Computed values

crystal & case & theory & remark & Ru 3d5/2 core-level binding energy relative to E_F (calibrated against one experimental peak) [eV] & Ru 3d5/2 binding energy shift relative to the substrate peak [eV] & initial-state component of the Ru 3d5/2 binding energy shift with respect to the substrate line [eV] & Ru 3d5/2 core-level shift from the substrate line (final-state part only) [eV] \\
\hline
clean Ru(0001) & surface Ru atom (bonded to 9 Ru, and to C of the adsorbate; 0.1 Å above the adsorbate-free surface's top heavy atom) beside reacted Mo(C6H6)2 (split into C12H10Mo (on Ru) and 2 × H (on Ru)), adsorbed at an areal density of 0.99/nm² & r2SCAN ΔSCF on r2SCAN+rVV10 geometries & its lab check passed, but had no case like this; other products may be lower & 279.65 & -0.34 & -0.27 & -0.07 \\